formula; case; functional; remark; result
aluminum-doped HfO2 in the polar Pca2_1 phase, Al on 12.5% of cation sites with compensating V_O on 3.12% of O sites; (001) thin film, in-plane biaxial strain 0%, one Hf28Al4O62 quasirandom supercell, homogeneous ferroelectric switching along the polar/spacer layer-exchange path; GGA-PBEsol; "the same calculation in r2SCAN+rVV10 missed its lab check; a more distorted form of the stress-free polar phase is lower; real films switch at far lower fields"; "intrinsic coercive field for forward switching, from the steepest slope of the energy path 5.7 MV/cm; backward intrinsic coercive field (maximum-slope estimate from the switching path) 6.2 MV/cm"
trimethylsilylated α-cristobalite SiO2(101) (2.4 OSiMe3/nm², 2.4 OH/nm²); "N atom (in a molecule with no bond to the surface; bonded to 2 C and Hf; one of 4 alike) of intact adsorbed Hf(NEtMe)4, θ = 0.61 nm⁻²"; r2SCAN+rVV10; one of several forms of this termination; "N–C bond length 1.45 Å; N–Hf bond length 2.05 Å; height above the topmost non-hydrogen atom of the adsorbate-free surface 3.4 Å"